As DB (neighbors: 2 Ga, 1 In) with H added, close to the interface between Al2O3 and In0.5Ga0.5As(110), 1.0 Å into In0.5Ga0.5As from interface 2, the lower-side (110) In0.5Ga0.5As–Al2O3 interface / DFT (r2SCAN) (remark: one site in one model; one charge is only metastable; a lower structure may be missing; the same calculation in HSE06 missed its lab check) / transition level above valence band of In0.5Ga0.5As (0/-1): 1.14 eV